Simulation summary

orthorhombic Fe3MnO5 (space group Cmcm, #63), gap: HSE06, wavelength: 279, period: 113, width: 34, height: 169
functional: Meep, on r2SCAN+U with the gap of HSE06
WGP extinction ratio at 279 nm: 22.7 dB
wire-grid polarizer transmittance at 279 nm: 50 %

tetragonal Bi2NiO6 (space group P42/mnm, #136), gap: HSE06, wavelength: 279, period: 112, width: 34, height: 169
functional: Meep, on r2SCAN+U with the gap of HSE06
WGP extinction ratio at 279 nm: 18.9 dB
wire-grid polarizer transmittance at 279 nm: 53 %